Computed values

* MoMnFeAl (F-43m): r²SCAN nearest-neighbour Mn–Al distance 2.59 Å, nearest-neighbour Mo–Fe distance 2.59 Å, nearest-neighbour Mo–Mn distance 2.59 Å
* ScZrIr2Ga4 (Amm2): r²SCAN elastic stiffness C11 157 GPa, elastic stiffness C12 146 GPa, elastic stiffness C13 97.4 GPa, elastic stiffness C22 234 GPa, elastic stiffness C23 108 GPa, elastic stiffness C33 251 GPa
* CePuO4 (R-3m): r2SCAN+U E_f -3.69 eV atom⁻¹
* C26H24CuF2N4O8 (No. 2): r2SCAN+rVV10 nearest-neighbour H–O distance 0.98 Å, nearest-neighbour N–H distance 1.01 Å, nearest-neighbour H–C distance 1.08 Å, nearest-neighbour C–O distance 1.24 Å, nearest-neighbour N–C distance 1.33 Å, nearest-neighbour C–F distance 1.35 Å
* Bi4CdS7 (No. 8): r2SCAN shifted to the HSE06 gap + SOC n(589 nm) at 31° from c 4.11, 589 nm refractive index along an indicatrix axis inclined at 15° to a 4.45, index of refraction along b at a wavelength of 589 nm 4.63
* VRh4Pt (No. 65): r²SCAN width of the hyperbolic region 0.00 eV, average interband ε₂ between 800 and 2500 nm 99
* Ni9Sb2As (No. 123), 121Sb Mössbauer spectrum: r²SCAN Sb Mössbauer isomer shift with respect to InSb 3.02 mm/s, Mössbauer quadrupole coupling of antimony -0.25 mm/s, electric field gradient V_zz at Sb 0.57 ×10²¹ V/m², electric field gradient asymmetry η at the antimony nucleus 0.00
* Ti4GaC2 (No. 63): r²SCAN elastic stiffness C44 96.4 GPa, elastic stiffness C55 146 GPa, elastic stiffness C66 168 GPa
* Ni12CuGe3 (No. 123): r²SCAN nearest-neighbour Ni–Ge distance 2.47 Å, nearest-neighbour Ni–Cu distance 2.48 Å, nearest-neighbour spacing d(Ni–Ni) 2.48 Å
* Pb2NiTeO6 (No. 225): HSE calculated minimum direct energy gap 3.49 eV, calculated energy gap including spin-orbit interaction 3.47 eV
* Tl3Zn2Cl2F5 (No. 139): r2SCAN+rVV10 per-atom electron population of the occupied Cl(3p) states 5.4, Cl 3p-band center vs. VBM (occupied states) -2.90 eV, per-atom electron population of the occupied F(2p) states 5.7, F 2p-band center vs. VBM (occupied states) -4.13 eV
* La4In3Sn (No. 139): r²SCAN (remark: elastically unstable) elastic stiffness C11 76.9 GPa, elastic stiffness C12 30.6 GPa, elastic stiffness C13 47.9 GPa, elastic stiffness C33 56.1 GPa, elastic stiffness C44 31.3 GPa, elastic stiffness C66 -7.9 GPa